DFT results

| formula | method | remark | result |
|---|---|---|---|
| amorphous Si87Mg13 oxide | r2SCAN+rVV10 | a learned potential made the glass; the cells have voids | ρ 2.27 g/cm³ |
| glassy germanium-selenium (22 at.% Ge and 78 at.% Se) | r2SCAN+rVV10 | a learned potential made the glass; this method failed its lab check; its conductivities tend to be low | vibrational thermal conductivity at 600 K in the Allen–Feldman model 0.134 W m-1 K-1 |
| glassy Si28.5Ca14.7O27.3N29.6 | r2SCAN | a learned potential made the glass | static relative permittivity 9.967 |
| glassy Ta-Bi-O (cation ratio Ta:Bi = 59:41) | r2SCAN+rVV10 | a learned potential made the glass | ρ 8.20 g/cm³ |
| glassy tungsten-aluminum-nitrogen (74 at.% W, 5 at.% Al and 21 at.% N) | r2SCAN | a learned potential made the glass | harmonic heat capacity at 500 K 0.168 J/(g K); harmonic heat capacity at 600 K 0.171 J/(g K) |
| glassy Hf33.1Lu6.3O30.3N30.3 | r2SCAN+rVV10 | a learned potential made the glass; this method failed its lab check; its conductivities tend to be low | harmonic Allen-Feldman heat conductivity at 300 K 0.819 W m-1 K-1; thermal diffusivity α at 300 K 0.334 mm²/s |
| amorphous Ge25Te75 | r2SCAN | a learned potential made the glass | static relative permittivity 34.051 |
| glassy Al-Si-Hf-Zr-O (cation ratio Al:Si:Hf:Zr = 65:16:10:9) | r2SCAN+rVV10 | a learned potential made the glass; this method failed its lab check; its conductivities tend to be low | vibrational thermal conductivity at 100 K in the Allen–Feldman model 0.434 W m-1 K-1; vibrational thermal conductivity at 150 K in the Allen–Feldman model 0.672 W m-1 K-1; vibrational thermal conductivity at 200 K in the Allen–Feldman model 0.855 W m-1 K-1; vibrational thermal conductivity at 250 K in the Allen–Feldman model 0.991 W m-1 K-1; vibrational thermal conductivity at 400 K in the Allen–Feldman model 1.22 W m-1 K-1; vibrational thermal conductivity at 500 K in the Allen–Feldman model 1.30 W m-1 K-1 |